Calculated properties

formula, method, shortest distance to an Ag atom at the most stable adsorption site [angstrom], height above the topmost atom of the clean surface at the most stable adsorption site [angstrom], atoms-in-molecules (AIM) charge at the lowest-energy site [e], magnitude of the adatom's Hirshfeld magnetic moment (spin only) at the lowest-energy site [μ_B], hcp-hollow energy minus fcc-hollow energy [eV]
a single Mg adatom on Ag(111), r2SCAN+rVV10, 2.71, 2.08, 0.98, 0.00, 0.003